compound	space group	case	functional	remark	result
bare (110)-oriented molybdenum surface	-	ordered monolayer of the carboxylic acid C12H24O2 (R-COOH → RCOO* + ½ H2, R = undecyl), 4.09 molecules per square nanometre, with 2 in the computational cell	r²SCAN+rVV10 on rev-vdW-DF2 geometries	not checked against measurements	bare-substrate work function 4.77 eV
unsaturated bond on a C atom bonded to three Si atoms, close to the interface of Al2O3 on 4H-SiC(0001)	-	1.0 Å into the 4H-SiC from interface 2, the C face, (000-1), of 4H-SiC against Al2O3, total charge 0, reaction: among the atoms of C• + H2, a step that breaks C-H and Al-H and forms C-H, Al-H and Al-H	LC-ωPBE	one path at one site in one model; the dangling bond's spin starts on another atom; an end point may not be fully relaxed; the path dips below its start; the same calculation in HSE06 missed its lab check	initial-state energy on the reaction path, measured from the bare neutral dangling bond and isolated H2 1.39 eV
bare Si(100), with buckled dimers (p(2×2))	-	surface Si atom (bonded to 3 Si, and to N of the adsorbate; 0.4 Å below the adsorbate-free surface's top heavy atom) beside intact adsorbed HNEt2, coverage 0.85 per nm²	r²SCAN+rVV10	-	d_min(Si–Si) 2.36 Å; Si-Si bond length (max) 2.42 Å; d(Si–N_ads) 1.93 Å
indium gallium zinc oxide InGaZnO4	#10	(V_In + V_O) complex, ordered cations, In-site coordination 6 O (2.19 Å mean) and O-site coordination 3 In + 1 Zn (2.12 Å mean), magnetic moment 2 μB at charge +1 and 1 μB at charge 0	DD-r²SCAN + one-dimensional multiphonon theory with HSE06 coupling	one charge is never the lowest (negative U); from an extrapolated curve; other routes probably dominate; such values missed their lab check badly, and real capture can be far faster	σn (direct multiphonon, 300 K, q = +1) 2.7e-20 cm²
Cu (111), bare	-	reaction [C2H3O2]* + HfCl4 → Cl* + [C2H3O2]HfCl3* at a full inhibitor layer of acetic acid (bound by AcOH → C2H3O2* + ½ H2; 6.7 per nm²), surface cell area 1.48 nm²	r²SCAN+rVV10	-	TS bond length of the reacting Hf–O pair 2.96 Å; TS bond length of the reacting Hf–Cl pair 2.39 Å; TS bond length of the reacting Cl–Cu pair 3.84 Å
Ru(10-15) with adsorbed NH3	-	-	rev-vdW-DF2	this method missed its lab check on binding energies	harmonic Gibbs free energy of adsorption at 10 Pa and 200 °C -0.24 eV; harmonic Gibbs free energy of adsorption at 10 Pa and 300 °C -0.03 eV; harmonic Gibbs free energy of adsorption at 10 Pa and 400 °C 0.18 eV
methylated amorphous SiO2 (a model of SiOCH), with 2.8 Si-CH3 and 1.4 OH per nm²	-	reaction C-H* + RuO4 → C-(RuO4·H)* at a full inhibitor layer of (dimethylamino)dimethyl(octyl)silane (bound by SiMe2(nOct)(NMe2) + H* → SiC10H23* + C2H7N; 0.7 per nm²), 1.45 nm² cell	HSE06-D3(BJ)//r²SCAN+rVV10	not checked against measurements; an unconfirmed saddle; one patch of a glass that a learned potential made; the slab may have a lower form	ΔETS (vs. separated reactants) 0.70 eV; surface reaction barrier starting from the adsorbed state 1.16 eV; transition-state energy difference between the inhibited and uninhibited surfaces (inhibited − uninhibited, each at its best site) 0.10 eV
Cl-covered Si(001)-2×1	-	reaction AsH3(g) + Cl* → AsH2* + HCl(g) (exchange with a surface group; the two bonds swap partners) at a surface Ge atom next to Si, 2.36 nm² cell	HSE06-D3(BJ)//r²SCAN+rVV10 with a CCSD(T) cluster correction	not checked against measurements	ΔE_ads of the pre-reaction complex (negative when bound) -0.18 eV; reaction energy from separated reactants to separated products -0.12 eV; relative energy of the adsorbed product state before desorption (separated reactants = 0) 0.07 eV
loss of H⁺ from the neutral complex [Hf(H3SiO4)(OH)3(H2O)2] to give [Hf(H3SiO4)(OH)4(H2O)]⁻ in water	-	ligand, in any protonation state: silicate	r²SCAN-D4/SMD//B3LYP-D4 with no outer waters and a literature proton hydration energy	the same calculation in ωB97M-V/SMD missed its lab check; the method's mean absolute error on like measurements is 4.0 log units	acid ionization constant (pK_a) at 25 °C 7.4
amorphous HfO2 film surface carrying 6.7 fluorine atoms per nm²	-	reaction Hf* + 4 F* + 2 CH3OH(g) → Hf vacancy + HfF2(OCH3)2(g) + 2 HF(g) at a top Hf atom (originally bonded to 5 F and 1 O), 1.19 nm² supercell	ωB97M-V//r²SCAN+rVV10	r2SCAN+rVV10 missed its lab check on which materials etch; one patch of a glass that a learned potential made; the surface is metastable, as it has a lower form	ΔE_rxn per atom removed (overall reaction) 5.24 eV
gas-phase dissociative electron attachment e⁻ + RuMeCl → RuCl + CH3⁻	-	-	r²SCAN-D4//ωB97X-D3(BJ)	not checked against measurements; a ground state's spin is unsure	minimum energy thermochemically required for the reaction at 0 K 2.42 eV
gaseous Ru(allyl)I(CO)⁻	-	doublet, anion of: (allyl)(carbonyl)iodoruthenium	ωB97X-D3(BJ)	-	smallest ruthenium–carbon internuclear separation (central atom to ligand) 1.847 Å; center-to-ligand d_max(Ru–C) 2.228 Å; Ru–I distance 2.690 Å; C-Ru-I bond angle 98 deg; C-Ru-allyl angle 130 degrees; I-Ru-allyl angle 131 degrees
palladium fluoride PdF3	#167	-	optB88-vdW//rev-vdW-DF2	not checked against measurements; counts from a falsely ferromagnetic state of an element; open d shells are described poorly without a U	enthalpy of formation at 298 K from solid Pd and F2 gas at 1 bar (harmonic approximation) -1.377 eV per atom
wurtzite ZnO with Ge on 4.17% of the cation sites and compensating vacancies on 4.17% of the cation sites	-	stress-free, one quasi-random Zn44Ge2O48 cell	r²SCAN+rVV10	-	volumetric mass density 5.614 g cm⁻³; effective polar phonon wavenumber perpendicular to c 388 cm⁻¹; effective polar phonon frequency (∥ c) 349 cm⁻¹
anatase-based superlattice with TiO2 and GeO2 layers parallel to the (100) plane	-	1 and 1 cation planes in turn, stress-free, space group P21/m, the ideal anatase cell's axes	DFT-LDA	the same calculation in r2SCAN+rVV10 missed its lab check	soft-mode wavenumber along a 299 cm⁻¹; frequency of the soft mode polarized along b 310 cm⁻¹; soft TO mode frequency for E ∥ c 466 cm⁻¹; a-axis soft-mode contribution normalized to the a-axis ionic dielectric constant 0.24; soft-mode fraction of the ionic dielectric constant along b 0.48; Δε_soft/ε_ion along c 0.97
bare W(110)	-	reaction Hf(OtBu)4 → Hf(OtBu)3* + OtBu* (Hf(OtBu)4 = tetrakis(tert-butoxo)hafnium) at a full inhibitor layer of pyridine (bound by pyridine → C5H4N* + ½ H2; 4.7 per nm²), 1.48 nm² cell, gas at 10 Pa	transition-state theory on optB88-vdW//r²SCAN+rVV10	not checked against measurements; a structure isn't fully relaxed; from a constrained structure, not a true saddle; the final products' energy is unknown; the inhibitors move aside, over an unknown barrier; with estimated vibrations	base-10 logarithm of the per-site net rate in s⁻¹ at 150 °C, assuming no competing reactions -59.3; base-10 logarithm of the per-site net rate in s⁻¹ at 250 °C, assuming no competing reactions -49.4; base-10 logarithm of the per-site net rate in s⁻¹ at 350 °C, assuming no competing reactions -42.6
AlCl3 adsorbed at the bare (0001) face of β-Si3N4	-	adsorbed as the whole molecule, 0.67 per square nanometre	rev-vdW-DF2//r²SCAN+rVV10	not checked against measurements; counts from the monomer, though the vapour can be largely dimers; the surface is metastable, as it has a lower form; at best metastable, as a reacted form is lower in r2SCAN+rVV10	ΔE_ads (negative means binding) -3.83 eV
amorphous Al2O3 with 7.2 OH/nm²	-	reaction C3H7Cl2OSi* + H* → C3H8Cl2OSi at a full inhibitor layer of trichloro(propyl)silane (bound by Si(nPr)Cl3 + H* → SiC3H7Cl2* + HCl; 2.7 per nm²), surface cell area 1.11 nm²	transition-state theory on optB88-vdW//r²SCAN+rVV10	r2SCAN+rVV10 missed its lab check on layers' densities and losses; one patch of a glass that a learned potential made; the loss may only thin the layer; the slab has a lower form	base-10 logarithm of the per-site net rate in s⁻¹ at 150 °C, assuming no competing reactions -2.0; base-10 logarithm of the per-site net rate in s⁻¹ at 250 °C, assuming no competing reactions 1.9; base-10 logarithm of the per-site net rate in s⁻¹ at 350 °C, assuming no competing reactions 4.6; base-10 logarithm of the per-site net rate in s⁻¹ at 450 °C, assuming no competing reactions 6.4
gaseous CH3CCN(CH3)CH3	-	10 Pa in 100 Pa of N2	unimolecular rate theory on r²SCAN-D4//PBE0-D3(BJ)	the same calculation in ωB97M-V missed its lab check on main-group rates; faster routes may be missing	log k upper limit (base 10, k in s⁻¹) for total one-step unimolecular decomposition at 100 °C -12.2; log k upper limit (base 10, k in s⁻¹) for total one-step unimolecular decomposition at 200 °C -5.6; log k upper limit (base 10, k in s⁻¹) for total one-step unimolecular decomposition at 300 °C -1.4; log k upper limit (base 10, k in s⁻¹) for total one-step unimolecular decomposition at 400 °C 1.4; temperature at which the upper bound on the total single-step unimolecular decomposition rate constant reaches 0.01 s⁻¹ 280 °C
the gas-phase reaction Mo(NtBu)2H2 → Mo(NtBu)2H + H	-	-	a collision-limit estimate on ωB97M-V//PBE0-D3(BJ)	not checked against measurements	upper bound on log10(k∞/s⁻¹) at 200 °C -16.1; upper bound on log10(k∞/s⁻¹) at 300 °C -10.3; upper bound on log10(k∞/s⁻¹) at 400 °C -6.3
Mg on Si's site in free-standing monolayer MoSi2N4	-	-	dielectric-dependent range-separated hybrid r²SCAN	an unsure charge correction; such values missed their lab check	charge-state transition level (−1/−2) referenced to the VBM 1.58 eV; charge-state transition level (−1/−2) under the CBM 1.27 eV; Fermi-level position of the -1/-2 charge-state transition, with the vacuum level as zero -4.45 eV
amorphous multicomponent oxide with In, Ga and Zn cations in a mole ratio of 1:2:1	-	O atom (of a hydroxyl; neighbours Zn at 2.03 Å (which has 4 O), In at 2.14 Å (6 O), In at 2.44 Å (6 O); H at 0.973 Å; 0.97 Å from the defect) at interstitial H (charge +1; as a hydroxyl; nearest metals Zn at 2.4 Å, In at 2.6 Å, In at 2.6 Å, Ga at 2.9 Å and Ga at 3.0 Å)	HSE06 on r²SCAN geometries	such values missed their lab check; a learned potential made the glass	¹⁷O quadrupolar coupling constant C_Q -6.14 MHz; asymmetry parameter η of the electric field gradient tensor 0.78
dissociation of adsorbed CH2CCCHCHCHCO into adsorbed CH2CCCHCHCHC and O on Rh(211)	-	-	harmonic transition-state theory on r²SCAN+rVV10//rev-vdW-DF2	the same calculation in rev-vdW-DF2 missed its lab check on barriers; the slab's lower magnetic state isn't used	log10 kf(200 °C) in s⁻¹ 4.0; log10 kf(300 °C) in s⁻¹ 5.5; log10 kf(400 °C) in s⁻¹ 6.6; log₁₀(k_−1/s⁻¹), reverse step, per site with θ = 1 for each reacting adsorbate, T = 300 °C 0.9
transition state for N penetration into the Al-terminated RuAl(100) surface	-	N areal density 1.4 nm⁻², path endpoints: lowest-energy subsurface sites ≤ 2.15 Å and 2.15–4.3 Å deep	rev-vdW-DF2	-	N vibrational frequency (lower of two transverse modes, frozen lattice) 330 cm⁻¹; N vib. freq. (fixed host, higher of 2 modes ⊥ to path) 820 cm⁻¹
a Si dangling bond (backed by two N and one O) near the interface of Si2N2O on Si(001)	-	3.4 Å into the amorphous Si2N2O from interface 2	HSE	one site in one model	integrated spin density in charge state 0 1 μB; shortest bond length of the Si atom, to O, charge state 0 1.671 Å; IAO charge of the Si atom, charge state 0 1.22 e; largest Hirshfeld-projected spin on any one atom, an Si atom, charge state 0 0.57 μB
Ir-Al compound IrAl	#221	Al_i	PBEsol + transition-state theory with r²SCAN vibrations	the same calculation in r2SCAN missed its lab check on diffusion in compounds; a lower path may exist	log10(D_defect / cm² s⁻¹) at 300 °C -5.5
Al-Re compound Al6Re	#63	-	PBEsol + defect scattering theory	not checked against measurements; this defect holds the excess only above a site fraction of about 6e-08 at 400 °C; only the initial slope, as a whole at.% may add far less; may not be converged with the cell's size	Δρ0 per at.% excess Al, Al_Re antisite-compensated, dilute limit 154 μΩ cm
rutile-structured TiO2	-	(101) film at 0% biaxial strain, space group P42/mnm, the ideal rutile cell's axes	PBEsol on r²SCAN+rVV10 geometries	not checked against measurements	average Born effective charge of Ti along the a axis 6.28 e; mean Born charge of titanium in the b direction 6.29 e; mean Born effective charge Z*cc of Ti 7.65 e; average Born effective charge of O along the a axis -3.14 e; mean Born charge of oxygen in the b direction -3.14 e; mean Born effective charge Z*cc of O -3.83 e
gallium nitride GaN	-	Ti_i, charge +3, spin 1/2, about Cs symmetry, nucleus: Ga with 4 N at 1.84 to 2.04 Å and 1 Ti at 2.51 Å, 2.51 Å from the atom with the most spin, mean of 2 alike	PBEsol on HSE06 geometries	the isotropic part lacks core polarization	Fermi contact term for ⁶⁹Ga -4.37 MHz; anisotropic part (A∥ − a_iso)/2 of the ⁶⁹Ga hyperfine interaction 1.58 MHz